When O on As's site next to a vacancy of Ga in zinc-blende GaAs (F-43m) (charge -1, spin 1/2, about Cs symmetry, nucleus: As with 3 Ga at 2.43 to 2.47 Å, with the most spin, mean of 2 alike) is calculated with r2SCAN on HSE06 geometries (remark: the isotropic part lacks core polarization; in a test radical the isotropic part was over 25% off the all-electron value), the ⁷⁵As isotropic hyperfine coupling constant a_iso is 369 MHz and the b(⁷⁵As) (anisotropic hf term, A∥ = a + 2b) is 81.5 MHz.